Simulation summary

At the r²SCAN level, an As_Hf center in baddeleyite-type HfO2 (overall spin moment 0 μB when the defect charge is +1, 1 μB when it is 0) (remark: one charge is never the lowest (negative U); such energies were too low in their lab check) shows a vertical emission energy for recombination of a conduction band electron with the defect in charge state +1 of 0.63 eV and a vertical optical transition energy for electron ionization at q = 0 of 4.39 eV.